Calculated properties

With r2SCAN+rVV10, we obtain for PaHgLiCl6 [P-31c, no. 163] a 5d-projected electron count per Hg site in the occupied bands of 10, a VBM-referenced center of mass of the occupied Hg 5d partial DOS of -3.68 eV, a 6d-projected electron count per Pa site in the occupied bands of 2.5, a 5f-projected electron count per Pa site in the occupied bands of 1.6, a VBM-referenced center of mass of the occupied Pa 5f partial DOS of -2.74 eV and a 3p-projected electron count per Cl site in the occupied bands of 5.3.
Calculations on Ni2GeP [Pnma, no. 62] with r2SCAN meta-GGA yield a hyperbolic window width of 0.00 eV and a mean ε2 over 800–2500 nm (interband only, no Drude term) of 37.
With r2SCAN meta-GGA, we obtain for Al7Au3Gd [R-3c, no. 167] a ρλ product along the least favorable axis of 59.0 ×10⁻¹⁶ Ω m².
With r2SCAN meta-GGA, we obtain for Ni3Fe [P4/mmm, no. 123] a mean Bader atomic volume of iron of 10.5 Å³ and a mean Bader atomic volume of nickel of 11.0 Å³.
With r2SCAN meta-GGA, we obtain for Zn6Au3Zr [P2_1/m, no. 11] a formation energy per atom of -0.23 eV atom⁻¹.
With r2SCAN+U, we obtain for Co2Mn3TiP6O24 [P1, no. 1] a total magnetic moment per atom of 0.08 Bohr magnetons per atom.
Calculations on TaCrPdO6 [P4_2nm, no. 102] with r2SCAN+U shifted to the HSE06 gap yield a computed absorption edge offset above Eg of 0.27 eV, a direct-transition absorption onset at α = 10 × 10⁴ cm⁻¹ of 2.84 eV, a direct absorption coefficient at 589 nm of 0.87 per μm and an ideal solar cell efficiency for a 0.5 μm thick absorber with direct absorption only of 16.4 %.
Calculations on HfLa3K3Te8 [R-3m, no. 166] with r2SCAN+rVV10 yield a mean Bader charge on potassium atoms of 0.80 e, a mean Bader charge on lanthanum atoms of 1.75 e, a mean Bader charge on hafnium atoms of 1.92 e and a mean Bader charge on tellurium atoms of -1.20 e.
With r2SCAN shifted to the HSE06 gap, we obtain for CrBaO4 [I4_1/a, no. 88] a RI at 589 nm (polarization ⊥ c) of 2.12 and a refractive index for 589 nm light polarised parallel to the c-axis of 2.08. Experiment gives CrBaO4 (hashemite, Pnma) a refractive index of 1.96 (at 589 nm, orthorhombic).
With r2SCAN+U, we obtain for RuNiF5 [C2/c, no. 15] a pressure derivative of the band gap of -17.9 meV/GPa, a computed hydrostatic deformation potential of the gap (dE_g/dlnV) of 0.30 eV, a computed direct-gap volume deformation potential aV of 0.29 eV, a logarithmic volume derivative of the magnetic moment of 0.00 and a B of 17.0 GPa.
Calculations on GaMgAgSe3 [Cm, no. 8] with r2SCAN+rVV10 yield a C46 of -6.5 GPa.
Calculations on SrTlTeBr [R3m, no. 160] with r2SCAN+rVV10 yield a mean Bader atomic volume of thallium of 36.1 Å³, a mean Bader atomic volume of strontium of 20.4 Å³, a mean Bader atomic volume of tellurium of 48.4 Å³ and a mean Bader atomic volume of bromine of 43.0 Å³.
Calculations on SnAu6Y [C2/m, no. 12] with r2SCAN meta-GGA yield a ρλ product along the least favorable axis of 27.3 ×10⁻¹⁶ Ω m².
Calculations on UFr2Se4 [I4/mmm, no. 139] with r2SCAN+rVV10 yield a mean Bader charge on francium atoms of 0.81 e, a mean Bader charge on uranium atoms of 1.97 e and a mean Bader charge on selenium atoms of -0.90 e.
Calculations on PtPdNiMn [Pmmm, no. 47] with r2SCAN meta-GGA yield an interband ε2 at 0.5 eV of 23, an interband ε2 at 0.75 eV of 33, an interband ε2 at 1 eV of 36, an interband ε2 at 1.25 eV of 29, an interband ε2 at 1.5 eV of 23 and an interband ε2 at 2 eV of 23.
With r2SCAN meta-GGA, we obtain for Mn9Mo2Hf [Cm, no. 8] a formation energy per atom of 0.12 eV atom⁻¹.